DFT results

* Ca2 Mn1 Se3 in Cmcm, No. 63, spins antiparallel between neighbouring (001) planes: BLYP (remark: doubtful: it includes the strain energy of another functional's geometry) energy relative to the FM-initialized state -28.69 meV per Mn atom
* C1 Hf2 Mn2 Si2 in I4/mmm, No. 139, spins antiparallel between neighbouring (001) planes: DFT (LDA) (remark: doubtful: it includes the strain energy of another functional's geometry) energy relative to the FM-initialized state 1.92 meV per Mn atom
* Hf2 Mn1 Pt9 in P4/mmm, No. 123, spins antiparallel between neighbouring (100) planes: hybrid DFT (HSE06) (remark: doubtful: it includes the strain energy of another functional's geometry) energy relative to the FM-initialized state 56.69 meV per Mn atom
* MnO4 in P2/m, spins alternating (100) planes: r2SCAN+D3(BJ) (remark: doubtful: it includes the strain energy of another functional's geometry) energy relative to the FM-initialized state 236.8 meV per Mn atom
* HfMn2Ga5 in I4/mmm, no spin: LAK (remark: doubtful: it includes the strain energy of another functional's geometry) energy relative to the FM-initialized state 1639 meV per Mn atom
* Au1 Mn1 Zn6 in P4/mmm, No. 123, spins antiparallel between neighbouring (110) planes: MS0 (remark: doubtful: it includes the strain energy of another functional's geometry) energy relative to the FM-initialized state -17.34 meV per Mn atom
* C2 Ga1 Hg1 Mn4 in P-6m2, No. 187, without spin polarization: RPA@PBEsol (remark: doubtful: it includes the strain energy of another functional's geometry) energy relative to the FM-initialized state 233.3 meV per Mn atom
* manganese metagermanate (MnGeO3) in C2/c, No. 15, spins antiparallel between neighbouring (001) planes: PBEsol+U (remark: doubtful: it includes the strain energy of another functional's geometry) energy relative to the FM-initialized state -17.89 meV per Mn atom
* Ba1 C1 F2 Mn1 O3 in P63/m, No. 176, spins antiparallel between neighbouring (0001) planes: DFT (LDA) (remark: doubtful: it includes the strain energy of another functional's geometry) energy relative to the FM-initialized state -0.09 meV per Mn atom
* Au1 Mn5 Pt4 in P4/mmm, No. 123, without spin polarization: hybrid DFT (HSE06) (remark: doubtful: it includes the strain energy of another functional's geometry) energy relative to the FM-initialized state 3614 meV per Mn atom
* Ca1 Mn2 P2 in I4/mmm, No. 139, spins antiparallel between neighbouring (110) planes: DFT (r2SCAN) (remark: doubtful: it includes the strain energy of another functional's geometry) energy relative to the FM-initialized state -83.79 meV per Mn atom
* As2 Ba2 Mn1 O2 Zn2 in I4/mmm, No. 139, spins antiparallel between neighbouring (101) planes: N12 (remark: doubtful: it includes the strain energy of another functional's geometry) energy relative to the FM-initialized state 36.51 meV per Mn atom
* Cd1 Mn1 S1 Se1 in Pmm2, No. 25, without spin polarization: DFT (PBEsol) energy relative to the FM-initialized state 748.1 meV per Mn atom
* Al4 Mn1 Pd2 in R-3m, No. 166, spins antiparallel between neighbouring (10-11) planes: DFT (r2SCAN) (remark: doubtful: it includes the strain energy of another functional's geometry) energy relative to the FM-initialized state 6.25 meV per Mn atom
* Mn4 Se8 Sn1 in R-3m, No. 166, spins antiparallel between neighbouring (10-10) planes: DFT (LDA) (remark: doubtful: it includes the strain energy of another functional's geometry) energy relative to the FM-initialized state 6.17 meV per Mn atom
* B2 Ba2 Mn1 O6 in C2/m, No. 12, spins antiparallel between neighbouring (010) planes: hybrid DFT (HSE06) (remark: doubtful: it includes the strain energy of another functional's geometry) energy relative to the FM-initialized state -2.21 meV per Mn atom
* In1 Mn2 Pd4 Sn1 in R-3m, No. 166, without spin polarization: DFT (LDA) (remark: doubtful: it includes the strain energy of another functional's geometry) energy relative to the FM-initialized state 1413 meV per Mn atom
* Ga1 Li1 Mn2 O6 in R3, No. 146, without spin polarization: LDA+U (remark: doubtful: it includes the strain energy of another functional's geometry) energy relative to the FM-initialized state 2727 meV per Mn atom
* Mn2As2O7 in C2/m, no spin: DFT (PBEsol) energy relative to the FM-initialized state 489.1 meV per Mn atom
* F6 Mn2 Pb1 in P-31m, No. 162, without spin polarization: LDA+U energy relative to the FM-initialized state 4207 meV per Mn atom
* BaLa2MnS5 in I4/mcm, spins alternating (101) planes: vdW-DF-C09 (remark: doubtful: it includes the strain energy of another functional's geometry) energy relative to the FM-initialized state -61.29 meV per Mn atom
* manganese tribromide (MnBr3) in R-3, No. 148, without spin polarization: r2SCAN+rVV10 energy relative to the FM-initialized state 2279 meV per Mn atom
* Mn2Pd3Ag4Au2 in C2/m, no spin: AM05 (remark: doubtful: it includes the strain energy of another functional's geometry) energy relative to the FM-initialized state 1857 meV per Mn atom
* HfZr2Mn3 in P-3m1, no spin: DFT (r2SCAN) energy relative to the FM-initialized state 314.1 meV per Mn atom